Relaxed structures from a DFT study of As on Ga's site near the interface of Al2O3 on As-terminated In0.5Ga0.5As(001)

They can include metastable forms and reference structures, such as a clean host or a free molecule. Learned potentials proposed many of the starting structures, and made any amorphous part.

A periodic cell (Al58As57Ga23H4In24O81, charge -1, net moment 1 μB), relaxed in HSE06:
247
Lattice="11.849 0 0 0 11.7451 0 -0.5169 -0.4714 31.2563" pbc="T T T"
As 8.281 7.834 0.201
As 0.988 0.703 0.285
As 7.828 1.917 0.277
H 5.166 5.248 0.348
As 10.658 4.782 0.393
As 0.669 6.441 0.478
As 3.552 9.337 0.638
As 9.75 9.738 0.596
In 11.788 2.717 1.6
In 5.829 8.423 1.562
Ga 2.815 11.495 1.595
Ga 8.456 11.612 1.683
Ga 2.643 5.534 1.77
Ga 9.093 6.021 1.804
In -0.028 8.613 1.851
As 6.802 5.383 2.247
In 6.475 2.832 2.433
As 4.288 1.357 3.04
As 10.035 1.214 3.112
As 4.015 7.142 3.177
As 7.241 10.015 3.18
As 1.429 4.045 3.313
As 1.456 10.189 3.287
As 10.252 7.306 3.488
As 8.456 2.532 4.458
In 5.74 5.799 4.61
In 5.614 11.478 4.608
Ga 2.922 2.675 4.67
Ga 2.701 8.588 4.664
Ga 8.701 8.696 4.747
In 11.633 11.575 4.708
In 11.704 5.567 4.766
As 7.329 1.101 6.126
As 1.468 1.269 6.143
As 4.275 4.187 6.11
As 10.018 4.151 6.178
As 1.436 7.094 6.192
As 7.342 7.178 6.168
As 4.105 10.031 6.167
As 10.106 10.097 6.22
In 5.829 2.725 7.601
In 11.72 2.757 7.6
Ga 2.866 5.651 7.583
Ga 8.724 5.702 7.619
In 5.761 8.638 7.644
Ga 2.79 11.533 7.627
In 11.701 8.579 7.651
Ga 8.776 11.539 7.672
As 4.199 1.265 9.08
As 10.121 1.296 9.09
As 1.467 4.229 9.071
As 7.358 4.235 9.101
As 4.173 7.129 9.082
As 10.064 7.161 9.127
As 1.433 10.079 9.118
As 7.359 10.115 9.12
Ga 2.826 2.76 10.527
Ga 8.752 2.772 10.528
In 11.669 5.656 10.542
Ga 2.801 8.576 10.549
In 5.73 5.677 10.581
Ga 8.714 8.658 10.597
In -0.159 11.567 10.57
In 5.785 11.578 10.605
As 1.417 1.35 12
As 7.386 1.37 12.033
As 1.386 7.13 12.015
As 7.313 7.176 12.03
As 4.21 10.019 11.998
As 4.152 4.199 12.075
As 10.109 4.171 12.052
As 10.1 10.134 12.067
Ga 2.82 -0.188 13.312
Ga 8.68 5.669 13.412
Ga 8.781 -0.047 13.498
Ga 2.693 5.635 13.495
In -0.165 8.619 13.513
In -0.144 2.756 13.607
In 5.818 2.806 13.57
In 5.766 8.608 13.605
As 4.155 1.225 14.807
As 1.439 10.223 14.82
As 4.02 7.094 14.945
As 9.986 7.114 14.875
As 7.417 10.247 14.901
As 7.329 4.393 15.068
As 10.141 1.324 15.161
As 1.39 4.224 15.154
Ga 2.86 8.843 16.279
Ga 8.793 8.756 16.311
In 5.638 -0.22 16.381
Ga 2.786 2.502 16.423
Ga 8.71 2.918 16.488
In 11.531 5.771 16.492
In 5.527 5.702 16.582
In -0.074 11.493 16.609
As 0.747 7.968 17.499
As 6.581 7.963 17.511
H 8.428 0.32 17.764
As 2.127 0.551 17.792
As 7.319 1.355 17.781
As 4.564 3.508 17.765
As 10.647 9.456 17.912
As 4.679 9.585 17.863
As 9.978 4.524 18.259
H 1.063 7.675 18.951
Al 3.002 3.973 19.442
O 9.61 -0.21 19.75
O 1.402 4.689 19.751
O 6.874 5.93 19.836
Al -0.171 3.775 19.875
Al 6.911 7.876 19.91
O -0.015 1.99 19.957
Al 8.627 5.743 19.993
Al 1.556 1.077 20.075
Al 7.456 1.769 20.211
O 6.94 9.651 20.184
O 4.534 0.381 20.316
O 8.767 7.521 20.401
Al 10.396 1.085 20.514
O 9.12 2.366 20.536
O 3.815 5.199 20.547
Al 8.334 10.704 20.517
O 2.74 2.509 20.609
Al 5.635 10.855 20.644
O 6.088 2.815 20.717
Al 4.485 1.992 20.763
Al 5.465 5.783 20.878
O 7.13 0.192 20.967
Al 2.127 5.873 21.036
O 5.444 7.55 21.085
O 1.102 -0.088 21.28
O 2.63 7.555 21.393
O 11.14 3.893 21.597
O 8.732 4.991 21.62
O 0.389 6.417 21.586
Al 9.824 8.284 21.67
O -0.324 8.918 21.838
O 9.123 9.916 21.886
Al 9.32 3.353 22.034
Al 4.133 8.354 22.011
O 4.728 10.071 22.02
O 10.488 0.787 22.291
O 6.223 5.156 22.4
Al 1.076 7.89 22.367
Al 0.618 10.434 22.373
O 4.392 2.698 22.488
Al 6.161 3.356 22.467
O 1.989 4.806 22.497
Al 0.186 5.022 22.628
O 7.78 2.583 22.664
Al 2.717 3.256 22.79
Al 7.899 5.924 22.938
O 9.25 7.205 22.986
O 1.915 9.437 23.015
Al 9.702 10.893 23.242
Al 11.407 1.894 23.336
O 1.23 2.485 23.306
Al 4.771 11.015 23.588
O 10.092 3.042 23.685
O 4.088 7.75 23.711
O 5.87 0.783 23.768
O 11.379 10.752 23.826
O 8.451 0.085 24.039
O 3.522 0.554 24.123
Al 7.435 1.541 24.061
O 1.227 7.337 24.057
O 7.061 7.095 24.213
O 6.1 3.177 24.312
O 11.426 5.215 24.304
O 8.289 4.885 24.402
O 6.106 10.046 24.369
Al 4.625 1.971 24.474
O 9.01 9.489 24.511
O 3.221 3.335 24.622
Al 8.767 7.766 24.614
Al 2.562 8.601 24.554
Al 5.371 7.202 24.782
O 3.741 10.003 24.839
Al 9.947 4.333 24.913
O -0.018 1.412 24.987
Al 7.678 10.501 24.96
Al 6.662 4.632 25.139
Al 1.509 2.415 25.212
O 5.101 5.498 25.275
Al 0.796 6.145 25.296
Al -0.151 -0.258 25.406
Al 3.004 -0.265 25.676
Al 3.572 4.651 25.827
O 7.833 1.69 25.87
O 2.448 5.937 25.911
O 9.538 7.019 25.937
O 1.339 10.778 25.942
Al 5.296 9.871 25.991
O 0.954 3.713 26.218
O 2.452 1.338 26.274
O 4.921 2.032 26.29
O 5.309 8.114 26.302
O 2.213 8.469 26.307
O 10.306 0.103 26.487
O 9.833 3.48 26.453
Al 9.473 1.705 26.632
O 7.082 10.28 26.587
O 6.807 4.117 26.785
O 0.258 6.791 26.841
Al 6.515 2.361 26.879
O 4.398 11.142 26.864
Al 10.55 7.611 27.22
O 11.126 9.309 27.236
Al 1.12 9.583 27.339
O 3.431 3.894 27.461
Al 2.106 7.002 27.47
Al 3.453 2.074 27.557
Al 1.104 3.711 27.955
Al 5.183 7.642 28.039
Al 10.605 10.866 27.988
O 3.811 6.556 28.225
Al 7.687 10.05 28.241
Al 9.675 3.745 28.327
O 8.449 8.508 28.298
O 9.321 1.979 28.389
Al 6.745 4.894 28.378
O 6.586 6.636 28.419
O 0.437 11.162 28.387
O 1.799 2.15 28.596
O 6.834 2.087 28.557
O 1.612 5.405 28.618
O 1.754 8.48 28.65
Al 4.729 11.251 28.636
O 11.344 4.129 28.668
O 9.026 11.165 28.707
O 8.46 4.966 28.757
O 10.349 6.797 28.804
O 4.686 9.189 28.754
O 4.415 1.35 28.882
Al 3.59 4.937 29.003
O 6.532 11.196 28.988
Al 8.455 6.919 29.074
Al 7.951 0.84 29.236
O 5.396 4.157 29.196
O 2.951 11.055 29.176
Al -0.102 5.766 29.326
Al 1.532 0.486 29.358
Al 3.049 9.295 29.579
Al 5.506 2.418 29.825
H 9.667 9.601 30.454
As 3.454 3.913 31.241

A periodic cell (Al58As57Ga23H4In24O81, charge -2), relaxed in HSE06:
247
Lattice="11.849 0 0 0 11.7451 0 -0.5169 -0.4714 31.2563" pbc="T T T"
As 3.903 4.676 0.008
As 8.21 7.793 0.236
As 1 0.639 0.294
As 8.811 1.729 0.434
As 10.662 4.805 0.362
H 5.205 5.36 0.373
As 0.647 6.467 0.471
As 3.56 9.381 0.621
As 9.787 9.622 0.671
In 6.327 2.631 1.137
In 11.607 2.609 1.501
In 5.876 8.676 1.534
Ga 2.851 11.529 1.643
Ga 2.622 5.653 1.797
Ga 8.998 5.94 1.755
In -0.019 8.55 1.906
Ga 8.823 11.585 1.9
As 7.416 4.411 2.79
As 4.439 1.346 2.886
As 4.211 7.127 3.111
As 1.447 3.975 3.182
As 7.377 10.054 3.249
As 1.524 10.102 3.304
As 10.267 1.244 3.448
As 10.221 7.181 3.465
Ga 3.026 2.668 4.515
In 5.814 5.597 4.467
Ga 2.881 8.546 4.647
In 5.749 11.579 4.597
As 8.674 2.682 4.713
In -0.055 5.496 4.677
Ga 8.755 8.606 4.776
In -0.048 11.46 4.875
As 1.66 1.23 6.139
As 4.326 4.113 6.083
As 1.524 7.032 6.13
As 7.354 7.048 6.106
As 4.241 10.042 6.133
As 10.157 4.098 6.216
As 7.428 1.061 6.271
As 10.152 9.995 6.273
Ga 2.909 5.568 7.54
In -0.024 2.611 7.593
In 5.847 2.645 7.622
Ga 8.733 5.629 7.599
In -0.07 8.472 7.637
In 5.819 8.549 7.592
Ga 2.909 11.477 7.637
Ga 8.788 11.403 7.737
As 4.25 1.206 9.14
As 10.166 1.211 9.089
As 1.513 4.154 9.064
As 7.39 4.17 9.105
As 4.208 7.065 9.051
As 10.117 7.061 9.113
As 1.494 10.014 9.096
As 7.389 9.972 9.163
Ga 2.855 2.699 10.544
Ga 8.801 2.709 10.516
In -0.137 5.567 10.536
Ga 2.846 8.512 10.53
In 5.761 5.627 10.565
Ga 8.762 8.542 10.608
In -0.106 11.489 10.558
In 5.842 11.492 10.616
As 1.439 1.287 12.011
As 7.432 1.309 12.031
As 1.421 7.067 12.003
As 7.343 7.097 12.049
As 4.238 9.957 12.007
As 10.14 4.106 12.062
As 4.183 4.152 12.077
As 10.137 10.065 12.058
Ga 2.847 11.5 13.314
Ga 8.707 5.598 13.422
Ga 8.821 -0.107 13.49
Ga 2.72 5.583 13.493
In -0.13 8.557 13.499
In -0.122 2.691 13.615
In 5.848 2.749 13.555
In 5.797 8.55 13.605
As 4.173 1.185 14.805
As 1.452 10.174 14.818
As 4.038 7.046 14.948
As 10.008 7.069 14.869
As 7.444 10.203 14.897
As 7.34 4.341 15.075
As 10.154 1.275 15.176
As 1.406 4.176 15.158
Ga 8.816 8.713 16.308
Ga 2.874 8.8 16.27
Ga 2.797 2.454 16.426
In 5.659 11.485 16.366
Ga 8.716 2.875 16.494
In 11.544 5.731 16.492
In 5.545 5.664 16.587
In -0.059 11.447 16.609
As 0.762 7.927 17.503
As 6.589 7.941 17.506
H 8.419 0.292 17.79
As 2.128 0.513 17.802
As 7.311 1.327 17.789
As 4.553 3.486 17.783
As 4.679 9.558 17.849
As 10.662 9.413 17.917
As 9.95 4.527 18.26
H 1.079 7.635 18.955
Al 2.973 3.989 19.431
O 1.374 4.705 19.735
O 9.601 -0.207 19.752
O 6.851 5.943 19.842
O -0.042 2.004 19.939
Al -0.198 3.789 19.867
Al 6.889 7.892 19.908
Al 8.602 5.759 19.998
Al 1.527 1.087 20.066
Al 7.43 1.778 20.214
O 6.919 9.67 20.178
O 4.53 0.403 20.31
O 8.742 7.538 20.405
Al 10.372 1.1 20.511
O 9.091 2.379 20.534
O 3.784 5.225 20.526
Al 8.317 10.719 20.518
O 2.709 2.518 20.575
Al 4.46 2.022 20.733
O 6.073 2.833 20.709
Al 5.622 10.877 20.655
Al 5.435 5.805 20.873
O 7.118 0.205 20.981
Al 2.096 5.9 21.015
O 5.415 7.573 21.075
O 1.062 -0.066 21.28
O 2.602 7.582 21.38
O 11.113 3.908 21.587
O 8.705 5.014 21.629
O 0.356 6.443 21.56
Al 9.792 8.306 21.676
O -0.359 8.94 21.832
O 9.09 9.937 21.896
Al 9.283 3.369 22.031
Al 4.106 8.378 22.005
O 4.703 10.095 22.019
O 10.457 0.817 22.286
O 6.188 5.179 22.393
Al 1.044 7.914 22.352
Al 0.57 10.459 22.375
O 4.358 2.74 22.456
Al 6.128 3.378 22.46
O 1.959 4.84 22.479
Al 0.151 5.051 22.609
O 7.746 2.607 22.67
Al 2.695 3.297 22.792
Al 7.861 5.949 22.946
O 9.218 7.233 22.993
O 1.875 9.462 23.005
Al 11.376 1.93 23.318
O 1.199 2.531 23.287
Al 9.649 10.916 23.262
Al 4.736 11.05 23.588
O 10.056 3.07 23.675
O 4.055 7.774 23.702
O 5.829 0.819 23.768
O 11.333 10.776 23.827
O 1.192 7.352 24.035
O 8.413 0.133 24.057
O 3.487 0.594 24.114
Al 7.386 1.584 24.086
O 7.022 7.141 24.187
O 6.063 3.2 24.302
O 11.374 5.251 24.276
O 8.244 4.913 24.412
O 6.071 10.094 24.375
Al 4.592 2.004 24.494
Al 2.521 8.628 24.543
O 8.956 9.535 24.517
O 3.197 3.38 24.609
Al 8.715 7.81 24.611
Al 5.34 7.226 24.774
O 3.698 10.037 24.826
Al 9.91 4.354 24.905
O -0.045 1.448 24.962
Al 7.633 10.555 24.99
Al 1.461 2.466 25.188
Al 6.631 4.625 25.167
O 5.086 5.522 25.286
Al 0.763 6.149 25.275
Al -0.193 -0.212 25.401
Al 2.958 -0.224 25.662
Al 3.537 4.696 25.823
O 7.756 1.701 25.911
O 2.424 5.991 25.878
O 9.469 7.076 25.948
O 1.298 10.829 25.931
Al 5.248 9.91 25.992
O 2.404 1.391 26.241
O 0.902 3.787 26.167
O 4.882 2.098 26.305
O 5.274 8.152 26.278
O 2.155 8.523 26.288
O 9.783 3.508 26.44
O 10.264 0.152 26.47
O 7.017 10.324 26.608
Al 9.408 1.738 26.65
O 6.783 4.113 26.809
O 0.217 6.823 26.802
O 4.355 11.197 26.843
Al 6.466 2.362 26.978
Al 10.527 7.638 27.202
O 11.078 9.343 27.22
Al 1.071 9.643 27.336
O 3.318 3.948 27.45
Al 2.054 7.063 27.443
Al 3.367 2.131 27.538
Al 1.066 3.777 27.916
Al 5.146 7.693 28.016
Al 10.546 10.9 27.971
O 3.755 6.634 28.162
Al 9.629 3.79 28.339
Al 7.606 10.112 28.276
O 9.267 2.035 28.387
Al 6.689 4.936 28.376
O 6.533 6.674 28.405
O 8.338 8.564 28.369
O 0.381 11.205 28.363
Al 4.672 -0.426 28.623
O 1.719 2.194 28.567
O 11.304 4.192 28.621
O 1.561 5.472 28.595
O 1.709 8.532 28.634
O 6.777 2.136 28.684
O 4.647 9.241 28.717
O 8.968 11.202 28.66
O 4.329 1.413 28.835
O 8.405 5.015 28.757
O 10.3 6.848 28.791
Al 3.515 5.052 28.985
O 6.459 11.263 29.033
O 5.274 4.25 29.119
Al 8.396 6.958 29.081
O 2.901 11.094 29.143
Al 7.946 0.874 29.342
Al -0.155 5.807 29.337
Al 1.475 0.521 29.357
Al 3.016 9.338 29.561
Al 5.337 2.54 29.811
H 9.639 9.546 30.524

A periodic cell (Al58As57Ga23H4In24O81, charge -2), relaxed in HSE06:
247
Lattice="11.849 0 0 0 11.7451 0 -0.5169 -0.4714 31.2563" pbc="T T T"
As 8.321 7.799 0.246
As 1.018 0.613 0.316
As 10.654 4.747 0.383
H 5.082 5.222 0.371
As 8.795 1.694 0.474
As 0.621 6.434 0.473
As 3.606 9.328 0.634
As 9.854 9.65 0.67
In 6.382 2.668 1.162
In 11.635 2.584 1.534
In 5.897 8.413 1.547
Ga 2.907 11.5 1.622
Ga 2.598 5.618 1.782
Ga 9.061 5.916 1.802
In 0.025 8.544 1.899
Ga 8.798 11.533 1.921
As 6.837 5.086 2.17
As 4.468 1.362 2.867
As 1.439 3.958 3.21
As 4.115 7.099 3.185
As 7.35 9.969 3.226
As 1.529 10.13 3.299
As 10.221 1.249 3.475
As 10.261 7.195 3.487
Ga 3.04 2.653 4.51
In 5.822 5.596 4.495
In 5.755 11.552 4.539
As 8.672 2.689 4.728
In -0.057 5.485 4.702
Ga 2.823 8.562 4.661
Ga 8.76 8.606 4.774
In -0.046 11.47 4.861
As 1.672 1.224 6.136
As 4.326 4.11 6.084
As 7.375 7.038 6.113
As 4.25 10.047 6.125
As 7.441 1.118 6.199
As 10.144 4.06 6.23
As 1.502 7.034 6.163
As 10.165 10 6.266
Ga 2.922 5.584 7.545
In 0.007 2.612 7.6
In 5.85 2.665 7.621
Ga 8.737 5.622 7.612
In 5.829 8.553 7.578
Ga 2.923 11.478 7.633
In -0.08 8.482 7.659
Ga 8.829 11.457 7.694
As 4.261 1.211 9.134
As 10.184 1.23 9.095
As 1.525 4.17 9.065
As 7.392 4.173 9.115
As 4.222 7.08 9.051
As 10.111 7.067 9.121
As 1.504 10.024 9.097
As 7.401 10.021 9.114
Ga 2.868 2.712 10.54
Ga 8.808 2.718 10.523
In -0.13 5.58 10.539
Ga 2.854 8.523 10.53
In 5.766 5.641 10.571
Ga 8.761 8.581 10.583
In -0.094 11.496 10.562
In 5.854 11.501 10.61
As 1.449 1.303 12.007
As 7.438 1.317 12.032
As 1.429 7.079 12.001
As 7.349 7.128 12.034
As 4.248 9.97 12.001
As 10.146 4.12 12.061
As 4.189 4.164 12.078
As 10.14 10.078 12.053
Ga 2.856 11.514 13.309
Ga 8.713 5.622 13.411
Ga 8.826 -0.095 13.492
Ga 2.724 5.593 13.494
In -0.127 8.567 13.493
In -0.116 2.704 13.615
In 5.855 2.76 13.556
In 5.802 8.566 13.604
As 4.18 1.196 14.803
As 1.455 10.187 14.807
As 4.042 7.063 14.94
As 10.013 7.083 14.868
As 7.448 10.216 14.898
As 7.346 4.361 15.064
As 10.156 1.291 15.174
As 1.41 4.188 15.157
Ga 8.819 8.725 16.309
Ga 2.877 8.816 16.262
In 5.665 -0.246 16.37
Ga 2.804 2.466 16.425
Ga 8.717 2.895 16.494
In 11.546 5.742 16.493
In 5.546 5.68 16.578
In -0.057 11.457 16.599
As 0.766 7.941 17.496
As 6.593 7.951 17.506
H 8.424 0.317 17.796
As 2.128 0.518 17.792
As 7.311 1.349 17.793
As 4.557 3.51 17.772
As 4.681 9.567 17.843
As 10.667 9.427 17.912
As 9.953 4.541 18.264
H 1.089 7.653 18.948
Al 2.977 3.996 19.428
O 1.376 4.713 19.74
O 9.602 -0.198 19.755
O 6.851 5.952 19.845
O -0.043 2.013 19.937
Al -0.196 3.797 19.873
Al 6.889 7.9 19.911
Al 8.602 5.768 20.006
Al 1.525 1.092 20.056
Al 7.425 1.789 20.224
O 6.919 9.679 20.181
O 4.532 0.403 20.318
O 8.742 7.548 20.406
Al 10.372 1.111 20.516
O 9.088 2.388 20.541
O 2.714 2.514 20.536
O 3.784 5.232 20.528
Al 8.319 10.728 20.521
O 6.06 2.834 20.72
Al 5.627 10.884 20.67
Al 4.448 2.019 20.752
Al 5.434 5.812 20.876
O 7.121 0.213 20.988
Al 2.098 5.906 21.019
O 5.414 7.581 21.077
O 1.057 -0.057 21.274
O 2.602 7.589 21.382
O 11.114 3.914 21.594
O 8.703 5.022 21.636
O 0.357 6.449 21.563
Al 9.79 8.313 21.681
O -0.361 8.948 21.83
O 9.089 9.945 21.901
Al 9.28 3.376 22.04
Al 4.105 8.384 22.011
O 4.706 10.1 22.03
O 10.456 0.83 22.291
Al 1.044 7.926 22.348
O 6.183 5.184 22.396
Al 0.567 10.47 22.374
O 4.34 2.751 22.464
Al 6.118 3.385 22.469
O 1.96 4.853 22.489
Al 0.149 5.06 22.616
O 7.74 2.617 22.677
Al 2.695 3.323 22.841
Al 7.854 5.953 22.955
O 9.212 7.241 22.996
O 1.875 9.475 23.002
Al 11.373 1.941 23.326
O 1.196 2.547 23.305
Al 9.644 10.924 23.268
Al 4.733 11.057 23.599
O 10.054 3.083 23.685
O 4.051 7.78 23.707
O 5.826 0.829 23.772
O 11.328 10.779 23.829
O 1.188 7.371 24.034
O 8.41 0.143 24.065
O 3.486 0.6 24.125
Al 7.382 1.595 24.096
O 7.016 7.149 24.19
O 6.055 3.209 24.311
O 11.373 5.262 24.283
O 8.236 4.918 24.423
O 6.068 10.105 24.387
Al 4.591 2.006 24.514
Al 2.517 8.639 24.546
O 8.95 9.543 24.522
O 3.197 3.388 24.632
Al 8.708 7.818 24.614
Al 5.335 7.232 24.782
O 3.695 10.042 24.832
Al 9.906 4.365 24.919
O -0.049 1.443 24.964
Al 7.63 10.566 25
Al 1.447 2.462 25.21
Al 6.625 4.629 25.185
O 5.08 5.529 25.298
Al 0.751 6.18 25.275
Al -0.203 -0.216 25.408
Al 2.954 -0.223 25.672
Al 3.531 4.707 25.841
O 7.747 1.709 25.923
O 2.407 5.993 25.88
O 9.465 7.078 25.944
O 1.292 10.831 25.939
Al 5.246 9.914 26.004
O 0.884 3.774 26.187
O 2.402 1.39 26.251
O 4.88 2.1 26.319
O 5.272 8.156 26.288
O 2.155 8.527 26.293
O 10.258 0.161 26.482
O 9.775 3.514 26.452
O 7.016 10.332 26.617
Al 9.398 1.745 26.666
O 6.773 4.121 26.828
O 0.205 6.849 26.797
O 4.347 11.196 26.855
Al 6.46 2.368 26.999
Al 10.509 7.656 27.206
O 11.073 9.358 27.22
Al 1.067 9.645 27.344
Al 2.044 7.066 27.449
O 3.307 3.948 27.459
Al 3.36 2.132 27.552
Al 1.057 3.775 27.932
Al 5.14 7.694 28.027
Al 10.543 10.909 27.985
O 3.749 6.631 28.17
O 8.364 8.566 28.343
Al 7.613 10.111 28.281
O 9.255 2.039 28.402
Al 9.622 3.792 28.355
Al 6.683 4.947 28.4
O 6.531 6.687 28.427
O 0.379 11.208 28.377
Al 4.667 -0.431 28.636
O 1.709 2.188 28.574
O 11.297 4.192 28.644
O 1.542 5.491 28.581
O 1.703 8.535 28.641
O 6.765 2.141 28.704
O 4.643 9.243 28.723
O 8.966 11.209 28.68
O 4.325 1.408 28.843
O 8.404 5.021 28.77
O 10.306 6.853 28.79
Al 3.505 5.048 28.995
O 6.459 11.259 29.041
O 5.263 4.262 29.135
Al 8.409 6.969 29.091
O 2.899 11.089 29.168
Al -0.154 5.817 29.332
Al 1.475 0.52 29.372
Al 7.92 0.871 29.36
Al 3.013 9.33 29.579
Al 5.314 2.547 29.833
H 9.728 9.63 30.547
As 3.262 4.086 31.212

A periodic cell (Al58As57Ga23H4In24O81, charge -1, net moment 1 μB), relaxed in HSE06:
247
Lattice="11.849 0 0 0 11.7451 0 -0.5169 -0.4714 31.2563" pbc="T T T"
As 3.99 4.732 0.077
As 8.185 7.786 0.232
As 0.962 0.692 0.272
H 5.206 5.595 0.346
As 8.467 1.844 0.403
As 10.632 4.757 0.373
As 0.618 6.443 0.473
As 3.525 9.358 0.619
As 9.741 9.646 0.651
In 5.962 2.769 1.251
In 5.851 8.693 1.533
In 11.758 2.694 1.585
Ga 2.758 11.487 1.624
Ga 2.612 5.705 1.835
Ga 8.966 5.918 1.759
Ga 8.723 11.628 1.822
In 11.766 8.536 1.906
As 7.309 4.43 2.795
As 4.304 1.326 2.915
As 4.202 7.165 3.133
As 7.349 10.085 3.226
As 10.229 1.262 3.318
As 1.465 4.058 3.256
As 1.472 10.087 3.296
As 10.164 7.178 3.469
In 5.778 5.638 4.522
Ga 2.976 2.679 4.587
In 5.733 11.609 4.587
As 8.69 2.726 4.674
In 11.757 5.553 4.732
Ga 2.861 8.583 4.66
Ga 8.723 8.64 4.773
In 11.746 11.498 4.806
As 1.591 1.239 6.136
As 4.29 4.143 6.108
As 1.507 7.084 6.147
As 7.334 7.09 6.12
As 4.223 10.085 6.129
As 7.408 1.144 6.221
As 10.142 4.124 6.243
As 10.125 10.043 6.245
In -0.036 2.649 7.628
In 5.832 2.694 7.638
Ga 2.881 5.61 7.565
Ga 8.716 5.667 7.616
In -0.097 8.532 7.639
In 5.795 8.593 7.606
Ga 2.879 11.509 7.638
Ga 8.77 11.468 7.706
As 4.231 1.237 9.128
As 10.144 1.243 9.091
As 1.499 4.192 9.081
As 7.377 4.208 9.115
As 4.192 7.102 9.057
As 10.102 7.107 9.109
As 7.377 10.032 9.141
As 1.476 10.052 9.1
Ga 8.785 2.739 10.527
In -0.157 5.61 10.546
Ga 2.828 8.545 10.539
Ga 2.849 2.732 10.552
In 5.746 5.665 10.577
Ga 8.748 8.595 10.6
In -0.125 11.523 10.567
In 5.823 11.527 10.617
As 1.43 1.319 12.008
As 7.416 1.337 12.033
As 1.408 7.101 12.008
As 7.335 7.14 12.041
As 4.227 9.985 12.005
As 10.128 4.138 12.062
As 4.176 4.182 12.081
As 10.126 10.094 12.061
Ga 2.836 11.528 13.314
Ga 8.695 5.634 13.42
Ga 8.809 -0.079 13.495
Ga 2.71 5.613 13.497
In -0.141 8.588 13.51
In -0.129 2.722 13.616
In 5.84 2.777 13.564
In 5.786 8.578 13.61
As 4.166 1.207 14.804
As 1.45 10.201 14.823
As 10 7.093 14.873
As 7.435 10.225 14.899
As 4.034 7.07 14.951
As 7.337 4.367 15.074
As 10.152 1.297 15.17
As 1.402 4.202 15.156
Ga 8.81 8.737 16.312
Ga 2.869 8.821 16.278
In 5.651 -0.239 16.369
Ga 2.792 2.479 16.423
Ga 8.717 2.896 16.489
In 11.54 5.751 16.493
In 5.538 5.681 16.591
In -0.062 11.471 16.615
As 0.758 7.946 17.502
As 6.587 7.953 17.507
H 8.426 0.304 17.77
As 2.133 0.536 17.801
As 7.318 1.34 17.777
As 4.558 3.489 17.781
As 10.659 9.434 17.918
As 4.683 9.574 17.855
As 9.963 4.523 18.254
H 1.078 7.655 18.953
Al 2.982 3.978 19.437
O 9.597 -0.216 19.745
O 1.383 4.691 19.741
O 6.858 5.931 19.836
O -0.032 1.99 19.947
Al -0.19 3.775 19.866
Al 6.896 7.878 19.907
Al 8.61 5.746 19.99
Al 1.538 1.078 20.075
Al 7.44 1.768 20.202
O 6.923 9.654 20.179
O 4.521 0.39 20.308
O 8.75 7.523 20.401
Al 10.378 1.085 20.505
O 9.103 2.367 20.528
O 3.795 5.206 20.538
Al 8.316 10.706 20.514
O 2.717 2.518 20.621
Al 5.618 10.861 20.635
Al 4.475 2.006 20.739
O 6.082 2.823 20.705
Al 5.446 5.788 20.873
O 7.114 0.194 20.964
Al 2.106 5.881 21.024
O 5.424 7.555 21.077
O 1.078 -0.083 21.28
O 2.609 7.562 21.385
O 11.122 3.893 21.588
O 8.715 4.997 21.62
O 0.366 6.423 21.572
Al 9.802 8.29 21.669
O -0.348 8.923 21.833
O 9.1 9.921 21.888
Al 9.298 3.355 22.024
Al 4.114 8.361 22.001
O 4.707 10.078 22.01
O 10.464 0.792 22.282
O 6.204 5.164 22.395
Al 1.052 7.894 22.358
Al 0.588 10.439 22.37
O 4.382 2.708 22.471
Al 6.146 3.363 22.456
O 1.968 4.812 22.483
Al 0.164 5.028 22.614
O 7.761 2.588 22.661
Al 2.697 3.254 22.749
Al 7.88 5.933 22.936
O 9.232 7.213 22.988
O 1.888 9.442 23.008
Al 9.672 10.902 23.244
Al 11.385 1.904 23.317
O 1.208 2.495 23.283
Al 4.75 11.027 23.577
O 10.068 3.048 23.673
O 4.066 7.758 23.701
O 5.847 0.792 23.764
O 11.351 10.761 23.822
O 8.428 0.103 24.045
O 1.202 7.337 24.047
O 3.499 0.569 24.107
Al 7.407 1.556 24.066
O 7.041 7.112 24.201
O 6.082 3.182 24.302
O 11.396 5.224 24.288
O 8.264 4.895 24.402
O 6.084 10.062 24.365
Al 4.604 1.984 24.464
Al 2.537 8.609 24.54
O 8.98 9.506 24.514
O 3.2 3.348 24.598
Al 8.74 7.782 24.611
Al 5.352 7.212 24.77
O 3.714 10.016 24.826
Al 9.923 4.334 24.9
O -0.039 1.431 24.969
Al 7.65 10.521 24.969
Al 6.642 4.627 25.14
Al 1.484 2.44 25.181
O 5.089 5.506 25.27
Al 0.776 6.135 25.284
Al -0.176 -0.235 25.395
Al 2.974 -0.248 25.655
Al 3.549 4.667 25.8
O 7.794 1.687 25.885
O 2.434 5.961 25.893
O 9.503 7.046 25.945
O 1.312 10.802 25.931
Al 5.265 9.889 25.981
O 2.417 1.36 26.247
O 0.927 3.746 26.184
O 4.899 2.054 26.286
O 5.282 8.132 26.284
O 2.175 8.495 26.29
O 9.803 3.49 26.44
O 10.284 0.12 26.475
Al 9.441 1.715 26.632
O 7.04 10.3 26.593
O 6.787 4.109 26.786
O 0.241 6.786 26.835
O 4.367 11.167 26.847
Al 6.49 2.353 26.913
Al 10.542 7.612 27.211
O 11.098 9.314 27.231
Al 1.089 9.613 27.33
O 3.382 3.916 27.436
Al 2.082 7.039 27.442
Al 3.408 2.099 27.523
Al 1.069 3.732 27.926
Al 5.16 7.672 28.019
Al 10.571 10.875 27.975
O 3.774 6.602 28.188
Al 9.64 3.762 28.323
Al 7.633 10.084 28.257
O 9.291 2.001 28.378
Al 6.707 4.917 28.357
O 6.548 6.653 28.403
O 8.365 8.536 28.358
O 0.407 11.177 28.37
O 6.808 2.117 28.617
O 1.762 2.175 28.579
O 11.313 4.162 28.634
O 1.6 5.406 28.622
O 1.729 8.505 28.635
Al 4.694 11.283 28.617
O 4.662 9.216 28.733
O 8.994 11.173 28.681
O 4.364 1.391 28.847
O 8.419 4.986 28.754
O 10.311 6.818 28.799
Al 3.535 4.996 28.957
O 6.484 11.24 29.006
O 5.312 4.217 29.142
Al 8.408 6.933 29.076
O 2.925 11.079 29.159
Al 1.498 0.502 29.349
Al 7.956 0.849 29.294
Al -0.134 5.783 29.324
Al 3.027 9.319 29.561
Al 5.431 2.498 29.758
H 9.626 9.505 30.496
